Calculated properties

According to PBEsol, ordered Ge₀.₅Sn₀.₅S₀.₇₅Se₀.₂₅ (Pm) has a formation energy per atom of -0.36 eV/atom. According to AM05, BeB₂C₂ (Pnnm) has a formation energy per atom of 0.05 eV/atom. At the HSE06 level, Y₂ScAg (P4mm) shows a formation energy per atom of -0.10 eV/atom. According to PBEsol, InB6P7 (Imm2) has a formation energy per atom of -0.24 eV/atom. According to TM, Mg₃SSe₂ (Immm) has a formation energy per atom of -1.38 eV/atom. At the SevenNet-0 (machine-learned potential) level, Ta₃W₂N₅ (P-6m2) shows a formation energy per atom of -0.66 eV/atom. According to r2SCAN, HfPdAgCd (F-43m) has a formation energy per atom of -0.30 eV/atom. According to optPBE-vdW, Zr6In3CAs2 (Cm) has a formation energy per atom of -0.63 eV/atom. At the r²SCAN-L level, SrYAgSe3 (Cmcm) shows a formation energy per atom of -1.65 eV/atom. According to r²SCAN+D3(BJ)-ATM, YLaPdCu (F-43m) has a formation energy per atom of -0.47 eV/atom. According to AM05, FrKI2 (R-3m) has a formation energy per atom of -1.53 eV/atom. According to HSE06, Ta₄Pd₃Pt₃ (Cmmm) has a formation energy per atom of -0.57 eV/atom.